Calculated properties

Within r2SCAN, YCoIn4 (space group No. 51) is found to have a density of states at the Fermi level of 0.21 per eV per atom.

Mo2MnGaN (space group No. 123) was studied in r2SCAN, where its spontaneous magnetization equals 0.37 T and its Fermi-level spin polarization equals -21 %.

Hf5RuRh4 (space group No. 123) was studied in r2SCAN, where its occupation n_5d per Hf atom equals 2.8, its EF-referenced center of mass of the occupied Hf 5d partial DOS equals -3.31 eV, its occupation n_4d per Ru atom equals 7.4, its EF-referenced center of mass of the occupied Ru 4d partial DOS equals -3.08 eV, its occupation n_4d per Rh atom equals 8.3 and its EF-referenced center of mass of the occupied Rh 4d partial DOS equals -3.44 eV.

BaPt3GeSb (space group No. 63) was studied in r2SCAN, where its density of states at the Fermi level equals 0.37 per eV per atom.